DFT results

With MACE-MPA-0 (machine-learned potential), we obtain for Rh3Si2 (P-3m1) (-1.5% biaxial strain in the (10-10) plane) an E(ε) − E(0) of 6.276 meV/atom and an avg. in-plane stress (+ = tension) of -4.857 GPa. With PET-OMat-S+D3(BJ) (machine-learned potential), we obtain for BiTe (bismuth telluride) (P3̄m1) (biaxially strained by -1% in the (0001) plane) an E(ε) − E(0) of 1.048 meV/atom and an avg. in-plane stress (+ = tension) of -0.493 GPa.